At the HISS level, AuRhAg2 (Cmmm) shows a calculated band gap of 0.0 eV.
According to DFT-LDA, IrTiO4(100) surface (Pmn21) (9.2 Å film) has a calculated band gap of 0.0 eV.